First-principles data

[r2SCAN+rVV10] F2KLi in Pbca: static εr = 7
[HSE06] CaFe2O4-type BaLa2O4: static εr = 31
[r2SCAN] Cs2I3K7O3 in P4/mmm: static εr = 10
[r2SCAN+rVV10] AgGaI4 in I-4: static εr = 6
[PBEsol] β-B2O3 in Cmc21: static εr = 6 [observed: B2O3 (amorphous): static permittivity 3.2 (trace sodium oxide impurity)]
[r2SCAN+rVV10] MgTlAs in F-43m: static εr = 124
[HSE06] AgS2Sc in Fd-3m: static εr = 30
[PBEsol] AsNiSc in F-43m: static εr = 21